First-principles data

## (2 1 0) Ta3Nb surface [Fm-3m, No. 225]
r²SCAN+rVV10 results
surface energy: 2.95 J/m²

## (0 0 1) Nb2Ni8TlSb2 surface [I4/mmm, No. 139], treated as non-magnetic
r2SCAN results
surface energy: 0.28 J/m²

## (20-21) Ba3Si6O9N4 surface [P3, No. 143]
r2SCAN results
surface energy: 1.40 J/m²

## (1 0 -1) MgScHfN3 surface [C2/m, No. 12]
r2SCAN results
surface energy: 1.36 J/m²

## Er6Cu6BeSi5 [P31m], (0001) surface
r2SCAN results
surface energy: 1.74 J/m²

## (4 0 -1) NiPd2Te2 surface [P2_1/m, No. 11], treated as non-magnetic
r2SCAN results
surface energy: 0.57 J/m²

## (0 0 1) GdTi4C2O4 surface [P2/m, No. 10]
r2SCAN results
surface energy: 1.26 J/m²

## (0001) Sr2IrAl surface [R3m, No. 160]
r²SCAN+rVV10 results
surface energy: 0.36 J/m²

## (3 1 -2) Mg4ZnO5 surface [C2/m, No. 12]
r2SCAN results
surface energy: 1.03 J/m²

## (10-13) Ti2BN surface [P6_3/mmc, No. 194]
r2SCAN results
surface energy: 2.67 J/m²

## (11-20) Ca27HgC27Se8 surface [P-6m2, No. 187]
r2SCAN results
surface energy: 0.82 J/m²

## LiZn10GaGe8Se16S12 [C2], (201) surface
r²SCAN+rVV10 results
surface energy: 0.59 J/m²

## KTaWMoSe6 [P-6], (0001) surface
r²SCAN+rVV10 results
surface energy: 0.33 J/m²

## MgCd8TeS8 [P-31m], (2-1-12) surface
r2SCAN results
surface energy: 0.33 J/m²

## (1 0 0) SrMgB2O5 surface [P2_1/c, No. 14]
r2SCAN results
surface energy: 0.60 J/m²

## (0 0 1) CaY4GaS4 surface [I4/m, No. 87]
r2SCAN results
surface energy: 0.66 J/m²

## (2 1 3) Rh2TaIn surface [I4/mmm, No. 139]
r2SCAN results
surface energy: 1.92 J/m²

## (1 0 1) La3Si surface [Cmcm, No. 63]
r2SCAN results
surface energy: 0.76 J/m²

## LiCu3Zr2O6 [P63/mcm], (11-20) surface
r2SCAN results
surface energy: 0.84 J/m²

## BaScN3 [Cmme], (001) surface
r²SCAN+rVV10 results
surface energy: 0.54 J/m²

## (10-10) Nb2W5C4O2N2 surface [P6_3/mmc, No. 194]
r2SCAN results
remark: perhaps lowered by a distortion
surface energy: 3.36 J/m²

## (0 0 1) Rb4Ir4Pt4Ge3SiAs4 surface [P4mm, No. 99]
r2SCAN results
surface energy: 0.33 J/m²

## (0001) KNb12C8Se8 surface [P3m1, No. 156]
r2SCAN results
surface energy: 0.18 J/m²

## (1 0 0) MgZnSiO4 surface [Pnma, No. 62]
r2SCAN results
surface energy: 0.78 J/m²